First-principles data

## gas-phase dissociative electron attachment e⁻ + SbHMe2 → SbHMe⁻ + CH3
B2GP-PLYP-D3(BJ)//ωB97X-D3(BJ) results
remark: not checked against measurements
thermochemical threshold E_th(0 K): 1.39 eV

## gas-phase dissociative electron attachment e⁻ + EtNH2 → C2H5⁻ + NH2, parent molecule: ethylamine
ωB97M-V//ωB97X-D3(BJ) results
remark: not checked against measurements
thermochemical threshold E_th(0 K): 3.84 eV